{"compound": "a-InGaZnO (In:Ga:Zn = 1:2:1)", "system": "In atom (bonded to 6 O; to 5 O without the defect; 3.02 Å from the defect) at interstitial H (charge -1; as a hydroxyl; nearest metals Ga at 2.5 Å, In at 2.7 Å, In at 3.0 Å, Ga at 3.1 Å and Zn at 3.1 Å)", "method": "r2SCAN", "remark": "not checked against measurements; a learned potential made the glass; it may ionize in a larger cell; metals trap two of the electrons, and in HSE06 such forms are almost never as stable as charge +1; without the cell's charged background, about 0.2 eV higher per unit of positive charge; with the core hole its sign may differ", "In 1s XPS binding energy shift (initial-state approximation) referenced to the mean of all In sites in the defect-free film [eV]": 0.23, "In 1s binding energy shift without final-state effects, relative to the same atom in the absence of the defect [eV]": -0.08}